neutral aqueous hydrolysis of Sn(OH)3–OSn(OH)3 (a cluster mimicking SnO2) at the Sn–O bond, neat H₂O, hydrolytic route, 2 added explicit H₂O | PBE0-D3(BJ)/SMD//B3LYP-D4 (remark: this method missed its lab check; in ωB97M-V/SMD it lies below a neighboring minimum, so is no barrier from that side; includes the metal's uptake of water; the metal may hold too few waters; forms with a further bridge, which can be much lower, were left out) | Gibbs energy of the activated complex for tin–oxygen bond rupture minus that of the isolated reactants at 25 °C -22.3 kJ/mol
Si-H oxidation in Si(GeH3)(SiH3)2-H (SiGe model cluster) by CH3COOOH(aq), one-step oxidation, [etchant] = 1 M, 3 extra explicit H2O | ωB97M-V/SMD//B3LYP-D4 (remark: this method missed its lab check; probably too high, as this functional overestimates saddles with a long O-O bond) | free energy barrier from the separated reactants at 25 °C for forming Si–O and H–O bonds and breaking Si–H and O–O bonds with transfer of 2 H 144.0 kJ/mol
the aqueous cleavage of the Ta-O bond of TaO(OH)2-OTaO(OH)2 (a cluster model of Ta2O5) by acid hydrolysis with H3O⁺, 1 further explicit water, etchant at 1 mol/L, hydrolysis | r²SCAN-D4/SMD//B3LYP-D4 (remark: this method missed its lab check; in ωB97M-V/SMD it lies below a neighboring minimum, so is no barrier from that side; includes the metal's uptake of water; the metal may hold too few waters; with so few waters the separated reactants lie too high, so the etchant seems too reactive; forms with a further bridge, which can be much lower, were left out) | Gibbs energy of the activated complex for tantalum–oxygen bond rupture minus that of the isolated reactants at 25 °C 1.1 kJ/mol
acid hydrolysis of the Si–F bond in Si(SiH3)3–F (a cluster model of halogen-etched silicon) by H3O⁺ in aqueous solution, 1 further explicit water, etchant at 1 mol/L, direct path with no adduct | PBE0-D3(BJ)/SMD//B3LYP-D4 (remark: this method missed its lab check; no saddle was found, so a constrained structure stands in for it; with so few waters the separated reactants lie too high, so the etchant seems too reactive) | ΔGTS vs. isolated reactants (Si–O formation + Si–F scission + H transfer, T = 25 °C) 106.7 kJ/mol